Relaxed structures from a DFT study of interstitial O near the interface of orthorhombic Hf0.5Zr0.5O2(100) on amorphous Al2O3

They can include metastable forms and reference structures, such as a clean host or a free molecule. Learned potentials proposed many of the starting structures, and made any amorphous part.

A periodic cell (Al54Hf25O182Zr25), relaxed in r2SCAN:
286
Lattice="11.3069 0 0 0.0483 11.343 0 0 0 24.4208" pbc="T T T"
O 7.123 3.942 0.019
O 6.199 1.586 0.07
O 3.63 8.17 0.113
O 7.548 8.677 0.11
O 4.492 10.767 0.087
O 1.397 3.39 0.16
O 4.707 4.472 0.211
O 8.63 6.106 0.155
O 10.094 10.069 0.385
O 9.014 2.168 0.518
O 11.14 6.439 0.508
O 1.821 10.97 0.522
Zr 6.432 11.092 0.929
Zr 1.918 1.631 1.132
Zr 8.872 4.237 1.143
Zr 4.153 6.374 1.052
Zr 11.111 8.306 1.231
Hf 5.549 3.032 1.449
Hf 1.084 5.053 1.415
Hf 9.885 0.604 1.549
Hf 7.56 7.201 1.503
Hf 3.262 9.724 1.457
O 3.795 1.81 1.792
O 8.175 10.935 1.962
O 10.658 4.036 2.073
O 1.558 8.588 2.064
O 5.939 6.149 2.219
O 9.449 7.91 2.417
O 0.423 1.125 2.496
O 2.803 5.628 2.525
O 5.099 10.203 2.465
O 7.315 3.401 2.551
O 6.074 1.206 2.69
O 3.875 7.989 2.73
O 1.638 3.384 2.778
O 8.376 5.659 2.793
O 10.583 10.258 2.865
O 0.38 6.402 3.093
O 7.1 8.526 3.106
O 2.652 10.929 3.121
O 9.401 1.747 3.222
O 4.88 3.924 3.209
Zr 4.358 0.635 3.718
Zr 8.807 9.651 3.707
Zr 11.152 2.884 3.781
Zr 2.121 7.423 3.788
Zr 6.593 5.122 3.864
Hf 7.563 1.835 4.069
Hf 3.076 4.077 4.109
Hf 9.886 6.364 4.071
Hf 5.332 8.651 4.087
Hf 0.812 10.889 4.1
O 3.175 2.011 4.621
O 0.948 8.852 4.649
O 7.716 11.108 4.623
O 10.006 4.331 4.66
O 5.438 6.608 4.688
O 0.15 1.27 5.134
O 2.413 5.816 5.125
O 9.217 8.09 5.094
O 4.69 10.386 5.123
O 6.942 3.523 5.184
O 5.802 1.298 5.363
O 1.311 3.545 5.405
O 8.095 5.829 5.38
O 3.557 8.123 5.385
O 10.366 10.365 5.436
O 8.841 2.013 5.831
O 4.351 4.284 5.833
O 11.127 6.559 5.813
O 6.625 8.844 5.807
O 2.088 11.072 5.842
Zr 1.95 1.781 6.41
Zr 8.751 4.08 6.413
Zr 4.229 6.359 6.409
Zr 11.009 8.626 6.407
Zr 6.508 10.899 6.39
Hf 9.982 0.609 6.728
Hf 5.497 2.868 6.741
Hf 0.964 5.138 6.723
Hf 7.771 7.418 6.715
Hf 3.26 9.69 6.749
O 6.088 6.25 7.244
O 3.787 1.705 7.296
O 10.585 3.973 7.301
O 1.538 8.575 7.301
O 8.319 10.809 7.312
O 0.455 1.101 7.747
O 2.732 5.651 7.705
O 7.263 3.405 7.77
O 9.525 7.948 7.777
O 5.052 10.193 7.807
O 6.149 1.145 8.029
O 8.462 5.666 7.991
O 3.904 7.948 8.011
O 10.654 10.194 8.041
O 1.611 3.38 8.051
O 9.397 1.759 8.488
O 4.897 3.974 8.479
O 0.375 6.285 8.457
O 7.165 8.499 8.465
O 2.683 10.793 8.517
Zr 6.629 5.161 9.011
Zr 2.124 7.377 9.019
Zr 4.389 0.576 9.053
Zr 11.106 2.861 9.058
Zr 8.841 9.715 9.095
Hf 0.818 10.811 9.311
Hf 7.595 1.859 9.417
Hf 3.099 3.998 9.358
Hf 9.886 6.398 9.361
Hf 5.385 8.583 9.412
O 5.364 6.535 9.818
O 3.173 1.953 9.933
O 0.942 8.805 9.946
O 10.068 4.377 10
O 7.702 11.177 9.973
O 2.448 5.721 10.226
O 0.18 1.182 10.32
O 6.994 3.592 10.365
O 9.309 8.117 10.45
O 8.052 5.905 10.544
O 4.725 10.326 10.519
O 10.294 10.43 10.632
O 5.728 1.348 10.707
O 1.292 3.476 10.722
O 3.519 8.057 10.688
O 6.779 8.896 11.017
O 8.874 2.042 11.152
O 4.355 4.213 11.199
O 11.12 6.615 11.207
O 2.096 10.903 11.249
Zr 1.872 1.56 11.545
Zr 4.131 6.252 11.618
Zr 8.613 4.185 11.659
Zr 11.063 8.754 11.677
Zr 6.49 10.87 11.712
Hf 0.779 5.037 11.905
Hf 7.897 7.434 11.98
Hf 3.381 9.517 12.144
Hf 9.974 0.637 12.152
Hf 5.349 2.748 12.22
O 5.925 6.823 12.338
O 10.434 4.101 12.662
O 2.385 5.873 12.695
O 8.414 10.7 12.694
O 3.417 1.967 12.773
O 0.372 1.622 12.947
O 1.493 8.529 12.912
O 7.109 3.407 12.978
O 8.348 5.739 13.097
O 11.081 10.413 13.079
O 6.07 0.946 13.214
O 9.711 8.158 13.222
O 5.166 9.806 13.191
O 3.829 7.664 13.446
O 7.37 8.255 13.837
O 9.404 1.975 13.922
O 1.365 3.855 13.858
Al 5.629 7.76 13.91
Al 10.957 2.966 13.951
Al 2.164 7.049 14.018
O 2.84 10.398 13.969
O 4.479 3.793 14.083
Al 8.582 9.562 14.1
Al 2.918 2.95 14.168
Al 1.119 10.112 14.151
Al 7.918 2.775 14.392
O 0.368 6.33 14.434
Al 7.776 5.825 14.767
O 5.991 6.081 14.8
Al 10.335 7.513 14.827
Al 6.326 0.417 14.865
Al 4.21 9.93 15.043
Al 4.563 5.125 15.203
O 7.636 10.601 15.24
O 2.831 5.699 15.326
O 0.537 8.67 15.328
O 8.14 4.202 15.421
Al 1.012 4.925 15.398
O 6.949 1.893 15.522
O 5.276 8.516 15.498
O 9.724 9.317 15.546
O 2.401 2.273 15.617
O 10.845 3.849 15.593
O 1.82 8.021 15.602
O 0.795 11.142 15.635
O 9.036 6.68 15.747
O 4.94 0.024 15.801
Al 1.688 1.041 16.524
O 3.233 9.914 16.566
Al 11.107 10.001 16.586
Al 9.41 4.01 16.659
Al 8.375 10.262 16.838
O 4.524 4.832 16.954
Al 6.157 8.165 17.003
Al 7.364 1.963 17.215
O 9.112 2.345 17.243
O 1.221 5.218 17.222
Al 2.363 8.648 17.283
O 6.7 6.462 17.41
O 7.87 8.647 17.372
Al 2.991 5.587 17.49
O 9.921 10.942 17.505
Al 4.351 11.025 17.493
O 7.41 0.259 17.726
Al 8.601 6.918 17.682
O 2.81 0.662 17.847
O 0.527 1.499 17.785
O 3.262 7.29 17.838
Al 6.019 4.854 17.908
O 0.789 9.228 17.891
O 5.339 9.417 17.916
O 6.521 3.205 17.985
O 9.024 5.098 17.992
Al 10.168 1.25 18.165
O 10.389 7.169 18.25
Al 0.258 5.846 18.586
O 5.119 0.322 18.957
Al 1.686 1.086 19.197
O 3.136 5.29 19.324
Al 0.081 8.336 19.33
Al 6.953 0.065 19.432
O 1.275 6.998 19.458
Al 5.008 9.207 19.596
O 5.894 4.964 19.667
O 8.02 6.819 19.718
O 3.205 9.185 19.739
O 10.181 2.075 19.77
O 1.69 2.816 19.805
O 10.882 4.719 19.764
Al 3.119 7.165 19.796
O 5.02 7.485 19.924
Al 9.068 5.127 19.958
O 0.571 11.199 20.014
O 8.742 0.125 20.127
O 9.869 8.898 20.152
O 6.808 1.608 20.345
O 4.477 2.823 20.305
O 8.151 3.683 20.319
Al 3.07 3.843 20.28
O 6.408 10.005 20.34
Al 4.523 1.071 20.427
Al 0.073 3.171 20.41
Al 6.298 3.372 20.407
Al 6.353 6.468 20.353
O 2.838 0.513 20.488
Al 8.592 1.936 20.653
Al 2.085 10.229 20.733
Al 10.266 10.6 20.667
O 0.868 8.917 20.979
Al 8.936 7.699 21.149
O 9.348 5.986 21.563
O 3.074 7.147 21.805
O 5.049 0.296 21.968
O 2.53 4.276 21.961
O 7.767 8.721 22.035
O 0.198 2.742 22.123
O 6.473 6.257 22.086
Al 6.364 10.285 22.093
O 6.216 3.53 22.241
O 8.722 2.053 22.422
O 0.488 6.346 22.437
Al 0.293 8.107 22.416
O 2.831 10.073 22.391
O 10.329 10.555 22.42
O 5.328 8.891 22.567
Al 2.144 5.886 22.652
Al 3.629 8.536 22.808
Al 1.781 2.956 22.912
O 9.886 7.978 22.905
Al 3.672 0.132 23.084
Al 6.621 7.779 23.12
Al 7.24 2.492 23.34
Al 10.074 5.989 23.294
O 2.73 1.575 23.371
Al 10.176 2.453 23.433
Al 6.064 4.979 23.39
Al 8.872 9.582 23.411
O 7.457 10.866 23.392
O 10.047 4.214 23.775
O 0.839 8.927 23.837
Al 0.268 10.669 23.826
O 11.159 1.086 24.235
O 5.925 6.68 24.328
O 2.426 5.827 24.38

A periodic cell (Al54Hf25O182Zr25, charge -2), relaxed in r2SCAN:
286
Lattice="11.3069 0 0 0.0483 11.343 0 0 0 24.4208" pbc="T T T"
O 7.119 3.936 -0.001
O 6.195 1.584 0.063
O 3.624 8.174 0.107
O 7.529 8.683 0.124
O 4.484 10.782 0.097
O 1.38 3.388 0.154
O 4.702 4.471 0.211
O 8.621 6.101 0.152
O 10.091 10.059 0.392
O 9.032 2.163 0.539
O 11.129 6.425 0.523
O 1.808 10.964 0.536
Zr 6.438 11.082 0.918
Zr 1.918 1.631 1.126
Zr 8.871 4.229 1.14
Zr 4.148 6.38 1.051
Zr 11.113 8.296 1.229
Hf 5.551 3.03 1.446
Hf 1.085 5.049 1.421
Hf 7.557 7.192 1.501
Hf 3.263 9.722 1.454
Hf 9.893 0.593 1.552
O 3.796 1.814 1.784
O 8.176 10.935 1.96
O 10.659 4.031 2.072
O 1.562 8.579 2.064
O 5.943 6.133 2.215
O 9.454 7.901 2.417
O 0.432 1.119 2.496
O 7.321 3.395 2.539
O 2.812 5.621 2.529
O 5.109 10.195 2.459
O 6.078 1.205 2.685
O 3.883 7.983 2.72
O 1.645 3.38 2.774
O 8.384 5.653 2.79
O 10.585 10.254 2.873
O 0.393 6.392 3.097
O 7.108 8.52 3.097
O 2.663 10.922 3.121
O 9.412 1.742 3.224
O 4.889 3.915 3.207
Zr 4.368 0.632 3.718
Zr 8.812 9.642 3.71
Zr 11.163 2.876 3.783
Zr 2.133 7.422 3.791
Zr 6.603 5.116 3.866
Hf 7.575 1.829 4.066
Hf 3.088 4.075 4.11
Hf 9.899 6.356 4.072
Hf 5.342 8.652 4.082
Hf 0.821 10.885 4.106
O 3.188 2.009 4.612
O 0.962 8.849 4.647
O 7.734 11.107 4.614
O 10.022 4.325 4.651
O 5.451 6.608 4.674
O 0.163 1.268 5.13
O 2.43 5.817 5.126
O 9.237 8.085 5.089
O 4.704 10.386 5.112
O 6.96 3.516 5.171
O 5.819 1.294 5.36
O 1.332 3.544 5.402
O 8.116 5.819 5.366
O 3.572 8.125 5.37
O 10.389 10.359 5.448
O 8.857 2.003 5.825
O 4.37 4.284 5.822
O 11.146 6.554 5.81
O 6.65 8.844 5.779
O 2.106 11.074 5.829
Zr 1.963 1.781 6.416
Zr 8.777 4.073 6.415
Zr 4.253 6.363 6.409
Zr 11.025 8.625 6.427
Zr 6.534 10.898 6.395
Hf 9.993 0.6 6.745
Hf 5.514 2.869 6.741
Hf 0.994 5.141 6.731
Hf 7.8 7.415 6.702
Hf 3.282 9.697 6.744
O 6.118 6.234 7.212
O 3.803 1.71 7.284
O 10.616 3.973 7.287
O 1.562 8.579 7.295
O 8.336 10.804 7.311
O 0.475 1.098 7.736
O 7.282 3.408 7.746
O 2.766 5.656 7.706
O 9.55 7.936 7.768
O 5.073 10.2 7.78
O 6.168 1.153 8.026
O 8.495 5.664 7.974
O 3.94 7.955 7.978
O 1.639 3.384 8.055
O 10.659 10.192 8.062
O 7.181 8.496 8.402
O 9.421 1.776 8.472
O 4.92 3.969 8.475
O 0.416 6.283 8.451
O 2.702 10.802 8.493
Zr 6.671 5.163 9.003
Zr 2.166 7.388 9.024
Zr 4.411 0.586 9.061
Zr 11.134 2.861 9.066
Zr 8.828 9.691 9.142
Hf 0.845 10.8 9.321
Hf 7.627 1.867 9.418
Hf 3.132 3.995 9.382
Hf 9.933 6.38 9.368
Hf 5.421 8.591 9.395
O 5.399 6.539 9.774
O 3.197 1.956 9.947
O 0.973 8.804 9.937
O 10.076 4.359 9.974
O 7.746 11.207 9.952
O 2.484 5.73 10.237
O 0.206 1.181 10.302
O 7.057 3.61 10.325
O 9.393 8.097 10.432
O 4.786 10.336 10.447
O 8.101 5.909 10.53
O 3.56 8.079 10.625
O 5.758 1.372 10.709
O 1.317 3.484 10.728
O 10.31 10.427 10.66
O 6.948 8.926 10.895
O 8.907 2.03 11.153
O 4.391 4.208 11.197
O 11.168 6.594 11.211
O 2.152 10.918 11.211
Zr 1.865 1.548 11.566
Zr 4.186 6.278 11.595
Zr 8.63 4.173 11.668
Zr 11.115 8.755 11.715
Zr 6.513 10.873 11.702
Hf 0.849 5.043 11.941
Hf 7.971 7.435 11.969
Hf 9.99 0.612 12.182
Hf 3.433 9.513 12.16
Hf 5.31 2.724 12.266
O 6.019 6.849 12.255
O 10.452 4.125 12.638
O 2.465 5.853 12.742
O 8.418 10.722 12.726
O 3.367 2.022 12.806
O 0.344 1.656 12.933
O 1.547 8.505 12.877
O 5.316 9.677 12.935
O 7.101 3.361 12.955
O 8.369 5.725 13.085
O 11.18 10.428 13.073
O 5.943 0.9 13.23
O 3.929 7.642 13.247
O 9.772 8.178 13.239
O 1.329 3.881 13.841
Al 5.662 7.841 13.826
O 7.428 8.209 13.836
O 9.377 2.005 13.943
Al 10.93 2.995 13.947
Al 2.255 7.114 14.037
O 2.899 10.372 13.975
O 4.517 3.776 14.11
Al 8.502 9.599 14.144
Al 2.899 3.032 14.2
Al 1.152 10.015 14.245
Al 7.86 2.757 14.413
O 0.482 6.407 14.51
O 5.988 6.108 14.744
Al 7.789 5.891 14.75
Al 6.117 0.372 14.904
Al 10.444 7.625 14.885
Al 4.598 5.127 15.221
O 7.475 10.608 15.246
Al 3.889 9.638 15.345
O 8.077 4.226 15.408
Al 1.015 4.933 15.422
O 2.826 5.516 15.4
O 2.789 8.124 15.365
O 0.469 8.765 15.413
O 6.838 1.87 15.517
O 5.361 8.569 15.451
O 2.342 2.367 15.639
O 10.808 3.895 15.578
O 9.554 9.44 15.585
O 0.796 11.212 15.642
O 9.09 6.71 15.745
O 4.801 11.253 15.837
Al 1.691 1.091 16.54
Al 11.061 10.022 16.538
Al 9.364 4.045 16.631
Al 8.348 10.281 16.805
O 3.01 9.984 16.865
O 4.578 4.897 16.983
Al 6.174 8.2 16.981
Al 2.099 8.518 16.953
Al 7.321 1.957 17.201
O 9.07 2.366 17.193
O 1.171 5.22 17.256
O 6.722 6.486 17.373
O 7.863 8.673 17.419
Al 2.973 5.59 17.454
O 9.893 10.988 17.504
Al 4.252 11.05 17.556
O 7.384 0.269 17.742
Al 8.593 6.93 17.663
O 0.512 1.538 17.8
O 2.845 0.871 17.884
Al 6.074 4.872 17.904
O 3.012 7.309 17.864
O 0.665 9.171 17.893
O 5.286 9.39 17.902
O 6.498 3.188 18.02
O 8.919 5.083 17.989
Al 10.148 1.285 18.111
O 10.339 7.101 18.315
Al 0.248 5.821 18.643
O 5.092 0.275 18.998
Al 1.669 1.117 19.211
O 3.104 5.289 19.309
Al 0.038 8.317 19.334
Al 6.93 0.033 19.441
O 1.184 6.958 19.601
Al 4.971 9.183 19.584
O 5.897 4.963 19.659
O 7.971 6.817 19.744
O 10.125 2.041 19.753
O 1.647 2.83 19.846
O 10.813 4.675 19.761
Al 3.037 7.201 19.755
Al 9.017 5.122 19.947
O 4.972 7.451 19.876
O 3.218 9.173 19.898
O 0.556 11.224 20.034
O 8.686 0.089 20.2
O 9.834 8.89 20.166
O 4.447 2.824 20.299
O 8.126 3.662 20.332
Al 3.042 3.855 20.271
O 6.388 9.961 20.339
Al 4.502 1.072 20.438
O 6.767 1.59 20.354
Al 0.013 3.14 20.409
Al 6.274 3.36 20.367
Al 6.304 6.472 20.355
O 2.815 0.528 20.515
Al 8.553 1.905 20.659
Al 10.253 10.59 20.669
Al 2.059 10.243 20.756
O 0.821 8.954 21.002
Al 8.902 7.688 21.14
O 9.321 5.979 21.566
O 3.047 7.144 21.834
O 5.037 0.292 21.977
O 2.513 4.273 21.969
O 0.162 2.721 22.126
O 6.424 6.264 22.09
O 7.75 8.71 22.053
Al 6.351 10.274 22.082
O 6.177 3.535 22.222
O 8.691 2.046 22.433
Al 0.275 8.093 22.414
O 2.783 10.096 22.439
O 10.308 10.55 22.432
O 0.466 6.331 22.461
O 5.305 8.895 22.579
Al 2.128 5.882 22.659
Al 3.598 8.547 22.792
Al 1.753 2.949 22.9
O 9.871 7.968 22.92
Al 3.659 0.137 23.09
Al 6.595 7.783 23.127
Al 7.192 2.498 23.304
Al 10.056 5.982 23.287
O 2.717 1.581 23.379
Al 10.152 2.44 23.439
Al 6.044 4.977 23.382
Al 8.866 9.575 23.408
O 7.441 10.857 23.39
O 10.03 4.205 23.77
O 0.825 8.909 23.842
Al 0.263 10.655 23.822
O 11.155 1.073 24.232
O 5.922 6.681 24.34
O 2.42 5.825 24.391

A periodic cell (Al54Hf25O182Zr25), relaxed in HSE06:
286
Lattice="11.3069 0 0 0.0483 11.343 0 0 0 24.4208" pbc="T T T"
O 6.216 1.602 0.102
O 7.117 3.976 0.068
O 3.624 8.185 0.111
O 7.535 8.687 0.102
O 4.492 10.781 0.092
O 1.402 3.406 0.176
O 4.707 4.5 0.227
O 8.636 6.116 0.172
O 10.079 10.088 0.385
O 8.961 2.19 0.464
O 11.142 6.473 0.515
O 1.816 11.004 0.514
Zr 6.414 11.117 0.951
Zr 1.916 1.649 1.139
Zr 4.151 6.391 1.052
Zr 8.873 4.261 1.153
Zr 11.103 8.329 1.227
Hf 1.081 5.076 1.419
Hf 9.868 0.628 1.549
Hf 5.544 3.049 1.465
Hf 7.556 7.222 1.503
Hf 3.249 9.739 1.46
O 3.782 1.834 1.803
O 8.159 10.969 1.959
O 10.654 4.051 2.073
O 1.538 8.618 2.07
O 5.931 6.194 2.237
O 9.454 7.934 2.416
O 0.416 1.151 2.487
O 2.801 5.653 2.517
O 5.087 10.225 2.461
O 7.31 3.421 2.565
O 6.055 1.226 2.708
O 3.856 8.012 2.731
O 1.628 3.41 2.789
O 8.369 5.679 2.793
O 10.556 10.302 2.866
O 0.385 6.418 3.095
O 7.104 8.559 3.097
O 2.65 10.958 3.112
O 9.396 1.788 3.2
O 4.884 3.962 3.212
Zr 4.35 0.637 3.727
Zr 8.801 9.66 3.709
Zr 11.152 2.896 3.78
Zr 2.115 7.433 3.786
Zr 6.595 5.134 3.861
Hf 7.562 1.847 4.078
Hf 3.078 4.088 4.114
Hf 9.889 6.371 4.077
Hf 5.333 8.65 4.087
Hf 0.807 10.898 4.099
O 3.197 2.027 4.63
O 0.96 8.865 4.65
O 7.738 11.122 4.629
O 10.022 4.344 4.665
O 5.459 6.62 4.706
O 0.158 1.284 5.119
O 2.421 5.83 5.117
O 9.224 8.104 5.084
O 4.7 10.391 5.112
O 6.942 3.538 5.182
O 5.817 1.296 5.375
O 1.324 3.547 5.409
O 8.106 5.83 5.378
O 3.565 8.124 5.381
O 10.387 10.368 5.439
O 8.855 2.034 5.819
O 4.355 4.302 5.837
O 11.139 6.578 5.806
O 6.637 8.862 5.796
O 2.104 11.094 5.827
Zr 1.956 1.786 6.407
Zr 8.751 4.083 6.413
Zr 4.23 6.363 6.408
Zr 11.013 8.63 6.404
Zr 6.513 10.898 6.391
Hf 9.982 0.614 6.723
Hf 5.495 2.872 6.746
Hf 0.963 5.142 6.724
Hf 7.764 7.419 6.714
Hf 3.259 9.694 6.744
O 3.782 1.723 7.31
O 10.582 3.987 7.302
O 6.08 6.266 7.257
O 1.535 8.594 7.303
O 8.317 10.827 7.312
O 0.458 1.111 7.723
O 2.73 5.668 7.698
O 7.265 3.408 7.755
O 9.527 7.951 7.757
O 5.05 10.203 7.79
O 6.141 1.147 8.038
O 8.448 5.67 7.985
O 3.898 7.952 8.003
O 10.651 10.2 8.031
O 1.613 3.386 8.054
O 0.383 6.295 8.447
O 7.173 8.519 8.45
O 9.41 1.763 8.478
O 4.904 3.983 8.483
O 2.695 10.811 8.499
Zr 11.117 2.852 9.049
Zr 6.63 5.149 9.01
Zr 2.127 7.371 9.01
Zr 4.393 0.571 9.053
Zr 8.856 9.701 9.075
Hf 0.833 10.803 9.302
Hf 7.612 1.832 9.418
Hf 3.107 3.986 9.372
Hf 9.889 6.376 9.356
Hf 5.39 8.564 9.407
O 5.388 6.527 9.831
O 0.95 8.799 9.929
O 3.212 1.956 9.961
O 10.073 4.352 9.987
O 7.721 11.15 9.976
O 2.461 5.719 10.23
O 0.218 1.181 10.29
O 7.023 3.573 10.338
O 9.296 8.105 10.412
O 8.067 5.87 10.543
O 4.746 10.319 10.509
O 10.317 10.416 10.623
O 5.747 1.328 10.715
O 1.31 3.464 10.715
O 3.533 8.049 10.666
O 6.77 8.875 11.014
O 8.888 2.001 11.155
O 4.365 4.221 11.222
O 11.119 6.598 11.175
O 2.121 10.92 11.206
Zr 1.875 1.55 11.549
Zr 8.617 4.144 11.646
Zr 4.103 6.265 11.638
Zr 11.055 8.728 11.644
Zr 6.514 10.84 11.699
Hf 0.796 5.029 11.897
Hf 7.869 7.396 11.966
Hf 3.385 9.519 12.124
Hf 9.992 0.581 12.168
Hf 5.33 2.72 12.221
O 5.9 6.814 12.354
O 10.421 4.099 12.638
O 2.361 5.921 12.715
O 8.434 10.643 12.703
O 3.405 1.995 12.806
O 1.494 8.512 12.8
O 0.36 1.597 12.912
O 7.102 3.367 12.961
O 8.309 5.686 13.098
O 9.68 8.036 13.123
O 11.095 10.316 13.109
O 6.108 0.899 13.205
O 5.187 9.797 13.196
O 3.814 7.699 13.431
O 1.337 3.864 13.758
O 7.38 8.244 13.826
O 9.418 1.938 13.892
Al 10.953 2.953 13.915
Al 5.625 7.782 13.903
O 2.843 10.429 13.912
O 4.461 3.827 14.105
Al 2.108 7.113 14.07
Al 8.684 9.468 14.077
Al 2.891 3.03 14.163
Al 1.179 9.858 14.181
Al 7.924 2.708 14.354
O 0.348 6.295 14.493
Al 10.211 7.288 14.725
Al 6.401 0.309 14.83
Al 7.701 5.71 14.754
O 5.957 6.08 14.818
Al 4.197 9.939 15.007
Al 4.501 5.173 15.22
O 2.799 5.826 15.342
O 1.592 8.4 15.299
O 7.776 10.525 15.251
O 1.994 1.979 15.357
O 8.134 4.107 15.421
Al 1.065 4.821 15.446
O 10.04 8.992 15.379
O 7.001 1.793 15.485
O 5.248 8.517 15.502
O 10.843 3.792 15.581
O 0.73 10.911 15.627
O 8.932 6.58 15.729
O 5.046 11.327 15.789
O 2.369 3.277 15.961
O 3.207 9.974 16.544
Al 1.561 0.761 16.572
Al 10.977 9.892 16.584
Al 9.416 3.938 16.669
Al 8.188 10.288 16.948
O 4.467 4.929 16.975
Al 6.111 8.136 17.005
Al 2.212 8.635 16.953
Al 7.341 1.992 17.175
O 1.164 5.307 17.238
O 9.088 2.29 17.323
O 7.845 8.615 17.316
O 6.668 6.454 17.445
O 9.793 10.847 17.426
Al 2.928 5.676 17.491
Al 4.346 11.023 17.486
Al 8.57 6.87 17.649
O 7.281 0.291 17.727
O 2.803 0.729 17.812
O 0.42 1.301 17.796
O 3.113 7.4 17.782
O 0.725 9.178 17.819
O 6.456 3.227 17.88
Al 5.952 4.861 17.925
O 5.347 9.437 17.922
O 9.043 5.073 17.979
Al 10.047 1.114 18.315
O 10.321 7.187 18.269
Al 0.209 5.891 18.595
O 5.055 0.326 18.999
Al 1.639 1.119 19.185
O 3.116 5.368 19.315
Al 0.043 8.357 19.317
Al 6.882 0.136 19.437
O 1.218 7.03 19.494
Al 5.015 9.234 19.613
O 1.686 2.868 19.746
O 5.86 4.94 19.689
O 7.995 6.804 19.732
O 10.221 2.17 19.798
O 10.87 4.781 19.801
Al 3.062 7.261 19.764
O 3.236 9.219 19.849
O 8.859 0.23 19.897
O 5.012 7.497 19.869
Al 9.057 5.16 19.963
O 0.541 11.203 20.004
O 9.83 8.923 20.154
O 8.121 3.732 20.318
Al 3.067 3.901 20.251
Al 6.318 6.463 20.348
O 6.434 10.052 20.349
Al 4.438 1.092 20.449
O 6.844 1.638 20.359
O 4.46 2.844 20.351
Al 0.103 3.248 20.428
O 2.766 0.554 20.487
Al 6.287 3.388 20.499
Al 8.623 2.024 20.63
Al 10.27 10.601 20.672
Al 2.063 10.253 20.752
O 0.821 8.965 20.983
Al 8.911 7.707 21.154
O 9.325 6.007 21.584
O 3.04 7.192 21.807
O 2.521 4.313 21.941
O 4.998 0.307 21.962
O 7.74 8.721 22.036
O 0.233 2.788 22.134
O 6.417 6.264 22.087
Al 6.322 10.312 22.108
O 6.259 3.521 22.306
O 8.756 2.073 22.396
Al 0.273 8.127 22.417
O 2.789 10.114 22.419
O 10.274 10.591 22.419
O 0.473 6.372 22.451
O 5.301 8.905 22.549
Al 2.133 5.922 22.649
Al 3.599 8.569 22.805
Al 1.806 3.001 22.928
O 9.868 8.005 22.904
Al 3.645 0.152 23.116
Al 6.593 7.791 23.114
Al 10.065 6.012 23.304
O 2.739 1.615 23.39
Al 7.332 2.499 23.428
Al 10.197 2.485 23.418
Al 6.066 4.987 23.416
Al 8.841 9.591 23.413
O 7.425 10.878 23.392
O 10.043 4.235 23.788
O 0.811 8.958 23.836
Al 0.239 10.693 23.826
O 11.139 1.11 24.238
O 5.93 6.696 24.342
O 2.429 5.84 24.375
